YSc5N6 (space group P-3m1), +2.4% biaxial strain in the (0001) plane, other dimensions held by PBE → N(E) within ~0.4 eV of EF 0.036 states/eV per atom
WTaZrC3 (space group P-3m1, #164) by rSCAN → N(E) within ~0.4 eV of EF 0.308 states/eV per atom